1. SnRhIr in Pnma: vdW-DF3-opt2 (remark: doubtful: it includes the strain energy of another functional's geometry) formation energy referenced to the Pnma phases of Rh2Sn and Ir2Sn 3.274 meV/atom